Simulation summary

We ran r2SCAN on Sr3La2N4 (101) [C2/m] (outermost layer N (out of SrLaN2), subsurface SrLa (out of SrLaN2) and SrLaN2) and found that its work function is 2.33 eV.

When the (101) surface of SmPdAl [Pnma] (ending in Sm over Pd) is calculated with r2SCAN, the work function is 2.87 eV.

We ran r2SCAN on the (100) surface of L10 CoNi [P4/mmm] (ending in Co over Ni) and found that its work function is 4.34 eV.

When Mn (I-43m) is measured, the work function is 3.76 eV (photoelectric). When the (110) surface of Mn [I-43m] (ending in 2 Mn over 2 Mn and Mn) is calculated with r2SCAN, the work function is 4.11 eV.

When the (10-13) surface of TbPt2Sn [P63/mmc] (ending in TbPt2 over Sn) is calculated with r2SCAN, the work function is 3.77 eV.

When Cu2ZnSnTeSe3 (20-1) [Cm] (outermost layer Se, subsurface 2 Cu) is calculated with r²SCAN+rVV10, the work function is 5.43 eV.

We ran r2SCAN on Ba2CaReO6 (111) [P-1] (outermost layer Ba, subsurface 3 O) and found that its work function is 2.56 eV.

When LaY4In5 (001) [P4/mmm] (outermost layer La, subsurface In) is calculated with r2SCAN, the work function is 3.20 eV.